Calculated properties

Formula & Space group & Method & Remark & Onset of direct absorption at 1 per μm [eV] & Calculated onset above band gap [eV] & Onset of direct absorption at 10 per μm [eV] & Direct absorption at 589 nm [per μm] & Efficiency of an ideal solar cell 0.5 μm thick by direct absorption [%] \\
\hline
Sr$_2$SmSbO$_6$ & P2$_1$/c, #14 & r2SCAN shifted to the HSE06 gap & 4f levels left out & 6.03 & 0.40 & 6.39 & 0.00 & 0.0 \\
radium lead bromide (RaPb$_2$Br$_6$) & P-31m, #162 & r2SCAN+rVV10 shifted to the HSE06 gap & - & 4.38 & 0.32 & 4.70 & 0.00 & 0.0 \\
C$_{16}$H$_{13}$Cl$_2$FN$_2$OS & P-1, #2 & r2SCAN+rVV10 shifted to the HSE06 gap & - & 3.32 & 0.03 & 3.32 & 0.00 & 2.2 \\
strontium yttrium aluminum oxide (SrYAl$_3$O$_7$) & Cmm2, #35 & r2SCAN shifted to the HSE06 gap & - & 6.25 & 0.29 & 7.13 & 0.00 & 0.0 \\
jeremejevite (Al$_6$(BO$_3$)$_5$F$_3$) & - & r2SCAN shifted to the HSE06 gap & - & 8.69 & 0.47 & 9.23 & 0.00 & 0.0 \\
potassium scandium fluoride (K$_2$ScF$_5$) & C2/m, #12 & r2SCAN shifted to the HSE06 gap & - & 9.30 & 0.05 & 9.69 & 0.00 & 0.0 \\
LiBH$_3$ & C2/m, #12 & r2SCAN shifted to the HSE06 gap & - & 6.76 & 0.53 & 6.96 & 0.00 & 0.0 \\
LiNdP$_4$N$_8$ & Pnma, #62 & r2SCAN shifted to the HSE06 gap & 4f levels left out & 5.11 & 0.30 & 5.70 & 0.00 & 0.0 \\
C$_6$H$_6$O$_4$ & P2$_1$/m, #11 & r2SCAN+rVV10 shifted to the HSE06 gap & - & 5.91 & 0.16 & 6.59 & 0.00 & 0.0 \\
CsTlMgBr4 & P21/m & r2SCAN+rVV10 shifted to the HSE06 gap & - & 4.56 & 0.10 & 5.27 & 0.00 & 0.0 \\
In$_3$O$_3$(PO$_4$) & R3m, #160 & r2SCAN shifted to the HSE06 gap & - & 4.11 & 0.27 & 5.24 & 0.00 & 0.0 \\
strontium gold oxide (SrAuO$_2$) & C2/m, #12 & r2SCAN shifted to the HSE06 gap & - & 3.02 & 0.14 & 3.13 & 0.00 & 4.4 \\
yttrium nickel palladium oxide (Y$_2$NiPdO$_6$) & P2$_1$/c, #14 & r2SCAN+U shifted to the HSE06 gap & - & 3.11 & 0.20 & 3.23 & 0.00 & 3.2 \\
LiAt·H$_2$O & Pmma, #51 & r2SCAN shifted to the HSE06 gap with spin–orbit coupling & - & 3.08 & 0.17 & 4.18 & 0.00 & 3.5 \\
yellow-phase CsSnI3 & Pnma & r2SCAN+rVV10 shifted to the HSE06 gap & - & 2.79 & 0.11 & 3.47 & 0.00 & 6.9 \\
lithium neptunium bromide (Li$_2$NpBr$_6$) & P-31c, #163 & r2SCAN+rVV10 shifted to the HSE06 gap & - & 3.25 & 0.10 & 3.98 & 0.00 & 1.4 \\
francium chromium fluoride (FrCrF$_4$) & P-62m, #189 & r2SCAN+U shifted to the HSE06 gap & - & 6.24 & 1.21 & 6.88 & 0.00 & 0.0 \\
thallium cerium tin bromide (TlCeSn$_2$Br$_8$) & P2/m, #10 & r2SCAN+U shifted to the HSE06 gap & - & 3.77 & 0.67 & 4.38 & 0.00 & 0.4 \\
C$_{10}$H$_{13}$NO$_3$ & P-1, #2 & r2SCAN+rVV10 shifted to the HSE06 gap & - & 3.43 & 0.03 & 3.51 & 0.00 & 1.6 \\
weberite-type Na$_2$NiCrF$_7$ & - & r2SCAN+U shifted to the HSE06 gap & - & 5.67 & 0.26 & 7.78 & 0.00 & 0.0 \\
cesium scandium vanadium oxide (CsScV$_2$O$_7$) & C2, #5 & r2SCAN shifted to the HSE06 gap & - & 5.09 & 0.05 & 5.32 & 0.00 & 0.0 \\
Zn$_2$SiO$_5$ & Imm2, #44 & r2SCAN shifted to the HSE06 gap & - & 4.51 & 0.13 & 6.32 & 0.00 & 0.0 \\
lithium aluminum rhodium oxide (Li$_2$AlRhO$_4$) & C2/m, #12 & r2SCAN shifted to the HSE06 gap & - & 4.00 & 0.32 & 4.18 & 0.00 & 0.1 \\
GeSiON$_2$ & P2$_1$, #4 & r2SCAN shifted to the HSE06 gap & - & 6.25 & 0.75 & 6.94 & 0.00 & 0.0 \\